Experimentally, B2O3 (hexagonal, P3121) has a formation enthalpy of -1272 kJ/mol. HSE06 hybrid DFT gives rhombohedral B2O3 [R32, no. 155] a ΔH_f of -2.5 eV per atom.